Calculated properties

With transition-state theory on RPBE with r²SCAN+rVV10's prefactor, we obtain for an isolated Sn adatom at the B-type step (triangular microfacet) on Ir(111) (remark: the same calculation in r2SCAN+rVV10 missed its lab check on barriers) a k_terrace per path for hopping (T = 25 °C) of 1.3e+10 s⁻¹ and a k_terrace per path for hopping (T = 100 °C) of 3.4e+10 s⁻¹.